First-principles data

[PBE0] rhombohedral LaAlO3 (R-3c), N on O's site next to N on O's site (remark: the host may rearrange around N_O(+2)): binding energy (positive if they attract) (N_O(+2) + N_O(+2) → N_O–N_O(+4)) = 3.39 eV, binding energy (positive if they attract) (N_O(0) + N_O(+2) → N_O–N_O(+2)) = 3.20 eV
[r²SCAN+rVV10] C17H16HgO2S2 (P21): field gradient Vzz (Hg) = -79.1 ×10²¹ V/m², field gradient's asymmetry (Hg) = 0.24, quadrupole coupling size (Hg) = 740 MHz, highest NQR line (Hg) = 374 MHz
[r²SCAN] intermetallic Zr4IrAu (P4/mmm, No. 123), recoil-free γ-ray resonance absorption by iridium-193: quadrupole splitting (Ir) = -1.91 mm/s, field gradient Vzz (Ir) = -12.4 ×10²¹ V/m², field gradient's asymmetry (Ir) = 0.00
[r²SCAN] BaAuAl2 (R-3m): field gradient Vzz (Ba) = -4.83 ×10²¹ V/m², quadrupole coupling size (Ba) = 27.6 MHz, highest NQR line (Ba) = 13.8 MHz, field gradient Vzz (Au) = 19.7 ×10²¹ V/m², field gradient's asymmetry (Au) = 0.00
[r²SCAN+SOC] intermetallic Ti5TaCo6 (Immm, No. 71): magnetic anisotropy constant = 0.47 MJ/m³, magnetic anisotropy energy = 0.079 meV per magnetic atom, magnetic anisotropy field = 2.6 T, magnetic hardness parameter = 1.70, bound on the energy product = 41 kJ/m³
[r²SCAN] intermetallic Zr2TiAu (P4_2/mmc, No. 131): field gradient Vzz (Au) = -3.50 ×10²¹ V/m², field gradient's asymmetry (Au) = 0.76, quadrupole coupling size (Au) = 46.3 MHz, highest NQR line (Au) = 25.3 MHz
[r²SCAN with HSE06 band edges] baddeleyite (ZrO2), vacancy on the Zr sublattice (V_Zr): unpaired electrons (charge +4) = 2
[r²SCAN with HSE06 band edges] Li2HfO3 (lithium hafnium oxide) (C2/c, No. 15), Al incorporated on the Hf sublattice (Al_Hf): transition level above valence band (0/-1) = 1.45 eV, transition level below conduction band (0/-1) = 4.57 eV
[r²SCAN+SOC] intermetallic Co4Ir5 (Immm, No. 71): magnetic anisotropy constant = 1.14 MJ/m³, magnetic anisotropy energy = 0.21 meV per magnetic atom
[r²SCAN+U] Co1 O6 P2 (C2/c, No. 15), at 300 K: four phonon percent of heat carrying phonons scattering = 20, tunnelling percent of conductivity = 19
[r²SCAN] Sr2IrAgN (strontium iridium silver nitride) (P4/mmm, No. 123), recoil-free γ-ray resonance absorption by iridium-193: quadrupole splitting (Ir) = -8.27 mm/s, field gradient Vzz (Ir) = -53.6 ×10²¹ V/m², field gradient's asymmetry (Ir) = 0.00
[HSE] Ca1 Ge1 Li2 O4 (I-42m, No. 121), vacancy on the Ge sublattice (V_Ge) (remark: further charges may be stable): transition level above valence band (-2/-4) = 3.71 eV, transition level below conduction band (-2/-4) = 2.46 eV
[r²SCAN] intermetallic Mg13In3 (Amm2, No. 38): mean Bader charge (Mg) = 0.51 e
[r²SCAN+rVV10] stack of two ZnAl2S4 monolayers (remark: this method failed a lab check: work of separation): work of separation = 0.258 J/m²
[r²SCAN+rVV10] CdMnIn4S8 (cadmium manganese indium sulfide) (P-4, No. 81): Neel temperature = 12 K, slowest magnon speed = 0.54 km/s
[r²SCAN+rVV10 with HSE06 band edges] R-3m Bi2GeTe4(0001) on Fm-3m CaF2(111) (remark: this method missed its lab check): conduction offset (film less substrate) = -4.77 eV